Calculated properties

- HT-TiPtGe [Pnma, #62], (010) facet, 7.7 Å thick film: r²SCAN average nearest-neighbor distance 2.507 Å, slab thickness between the outermost nuclei 6.557 Å, closest atom–atom distance 2.421 Å
- Sc3Hf4Zr4 [Immm], (001) surface, 17.4 Å film: r²SCAN average nearest-neighbor distance 3.103 Å, slab thickness between the outermost nuclei 15.80 Å, closest atom–atom distance 3.065 Å
- TaIr₄Al₅ [P4/mmm, #123], (110) facet, 8.3 Å thick film: r²SCAN average nearest-neighbor distance 2.546 Å, slab thickness between the outermost nuclei 6.656 Å, closest atom–atom distance 2.491 Å
- TaRhGe [Pnma, #62], (010) facet, 7.7 Å thick film: r²SCAN average nearest-neighbor distance 2.503 Å, slab thickness between the outermost nuclei 6.473 Å, closest atom–atom distance 2.384 Å
- Ta2N [P-31m], (10-11) surface, 13.4 Å film: r²SCAN average nearest-neighbor distance 2.107 Å, slab thickness between the outermost nuclei 12.45 Å, closest atom–atom distance 2.035 Å
- CuInS2 [R3m], (11-20) surface, 9.7 Å film: r²SCAN average nearest-neighbor distance 2.312 Å, slab thickness between the outermost nuclei 8.205 Å, closest atom–atom distance 2.195 Å
- SbNbSe₄ [C2/m, #12], free-standing 2D crystal, 1 layer thick: r²SCAN+D3(BJ) average nearest-neighbor distance 2.604 Å, geometric thickness (center to center of the outermost atoms) 3.136 Å, unit-cell parameter a 7.431 Å, unit cell dimension b 13.54 Å
- Rh₂Co₅Ni [R3m, #160], (11-20) facet, 6.4 Å thick film: PBEsol average nearest-neighbor distance 2.375 Å, slab thickness between the outermost nuclei 5.146 Å, closest atom–atom distance 2.305 Å
- MoVTe₄ [Cm, #8], free-standing 2D crystal, 2 layers thick: r²SCAN+D3(BJ) average nearest-neighbor distance 2.695 Å, geometric thickness (center to center of the outermost atoms) 10.66 Å, average interlayer spacing 6.645 Å
- Ti₆N₂O [P-31m, #162], (10-10) facet, 17.8 Å thick film: r²SCAN average nearest-neighbor distance 2.055 Å, slab thickness between the outermost nuclei 16.32 Å, closest atom–atom distance 1.916 Å
- HfCu₂Al [P6₃/mmc, #194], (10-10) facet, 3.6 Å thick film: r²SCAN average nearest-neighbor distance 2.534 Å, slab thickness between the outermost nuclei 2.881 Å, closest atom–atom distance 2.499 Å
- Sr₂Pt₂Pd₂P₃ [I-4m2, #119], (100) facet, 8.3 Å thick film: r²SCAN average nearest-neighbor distance 2.516 Å, slab thickness between the outermost nuclei 6.642 Å, closest atom–atom distance 2.262 Å
- Co3Ga4 [R-3m], (0001) surface, 12.8 Å film: r²SCAN average nearest-neighbor distance 2.410 Å, slab thickness between the outermost nuclei 11.28 Å, closest atom–atom distance 2.372 Å
- hexagonal UPt₃, (0001) facet, 9.9 Å thick film: PBEsol average nearest-neighbor distance 2.819 Å, slab thickness between the outermost nuclei 7.381 Å, closest atom–atom distance 2.806 Å
- Mg₅Zn [P-6m2, #187], (11-20) facet, 4.7 Å thick film: r²SCAN average nearest-neighbor distance 2.881 Å, slab thickness between the outermost nuclei 3.133 Å, closest atom–atom distance 2.614 Å
- ScNiGa2 [Cmcm], (010) surface, 18.9 Å film: r²SCAN average nearest-neighbor distance 2.494 Å, slab thickness between the outermost nuclei 17.12 Å, closest atom–atom distance 2.419 Å
- Ti2C [Pnma], (100) surface, 9.9 Å film: r²SCAN average nearest-neighbor distance 2.092 Å, slab thickness between the outermost nuclei 8.989 Å, closest atom–atom distance 2.026 Å
- InAuZrTe₃ [P2₁/m, #11], (010) facet, 4.1 Å thick film: PBEsol average nearest-neighbor distance 2.762 Å, slab thickness between the outermost nuclei 3.652 Å, closest atom–atom distance 2.684 Å
- Ca₅RhPd₄ [P4/mmm, #123], (110) facet, 9.9 Å thick film: r²SCAN average nearest-neighbor distance 2.889 Å, slab thickness between the outermost nuclei 7.808 Å, closest atom–atom distance 2.783 Å
- W₂Co [I4/mcm, #140], (101) facet, 3.7 Å thick film: r²SCAN average nearest-neighbor distance 2.434 Å, slab thickness between the outermost nuclei 2.038 Å, closest atom–atom distance 2.393 Å
- Pt₃Pd₂Zn₄ [P-3m1, #164], (0001) facet, 8.0 Å thick film: r²SCAN average nearest-neighbor distance 2.507 Å, slab thickness between the outermost nuclei 6.469 Å, closest atom–atom distance 2.447 Å
- WAlO₄ [P2₁/c, #14], (010) facet, 4.5 Å thick film: r²SCAN average nearest-neighbor distance 1.805 Å, slab thickness between the outermost nuclei 4.326 Å, closest atom–atom distance 1.773 Å
- VNbO₄ [P-42₁m, #113], (100) facet, 4.7 Å thick film: r²SCAN average nearest-neighbor distance 1.863 Å, slab thickness between the outermost nuclei 4.430 Å, closest atom–atom distance 1.822 Å
- CsZnI3 [C2/m], (001) surface, 12.3 Å film: HSE06 average nearest-neighbor distance 2.869 Å, slab thickness between the outermost nuclei 9.572 Å, closest atom–atom distance 2.567 Å
- potassium iododichloride (KICl₂) [C2/c, #15], (001) facet, 4.3 Å thick film: HSE06 average nearest-neighbor distance 2.689 Å, slab thickness between the outermost nuclei 1.985 Å, closest atom–atom distance 2.555 Å
- Mg₃Y₂Au₄, film, in (10-10) orientation,, thickness ≈ 8 Å, indices referred to the ordered cell, Cu substituted for the outermost Au: PBEsol average nearest-neighbor distance 2.739 Å, geometric thickness (center to center of the outermost atoms) 6.118 Å, substituent–host nearest-neighbor distance in the film 2.691 Å
- CaIr₂SiGe [I4mm, #107], (100) facet, 8.2 Å thick film: r²SCAN average nearest-neighbor distance 2.509 Å, slab thickness between the outermost nuclei 6.709 Å, closest atom–atom distance 2.320 Å
- Y₂ScAlN₄ [C2/m, #12], (010) facet, 8.1 Å thick film: PBEsol average nearest-neighbor distance 2.089 Å, slab thickness between the outermost nuclei 6.646 Å, closest atom–atom distance 1.877 Å
- La₃Ni₂Ge₂ [Immm, #71], (100) facet, 8.5 Å thick film: r²SCAN average nearest-neighbor distance 2.625 Å, slab thickness between the outermost nuclei 6.565 Å, closest atom–atom distance 2.277 Å
- Ta₂MoCrN₄ [P-6m2, #187], (11-20) facet, 7.1 Å thick film: r²SCAN average nearest-neighbor distance 2.051 Å, slab thickness between the outermost nuclei 5.579 Å, closest atom–atom distance 1.898 Å
- alpha-tungsten monoboride [I4₁/amd, #141], (100) facet, 4.7 Å thick film: r²SCAN average nearest-neighbor distance 2.039 Å, slab thickness between the outermost nuclei 3.117 Å, closest atom–atom distance 1.788 Å
- TaMoS₃Te [P2/m, #10], free-standing 2D crystal, 1 layer thick: r²SCAN+rVV10 average nearest-neighbor distance 2.471 Å, geometric thickness (center to center of the outermost atoms) 3.596 Å, unit-cell parameter a 3.233 Å, unit cell dimension b 5.817 Å